| Formula | System | Theory | Electron affinity (EA) [eV] |
|---|---|---|---|
| VReS4 | freestanding sheet | HSE06 hybrid DFT | 4.4 |